When Cd4Se2STe (P1) (P1 order with 80% unlike pairs) is calculated with LDA (remark: doubtful: it includes the strain energy of another functional's geometry), the enthalpy of formation is -0.5 eV/atom.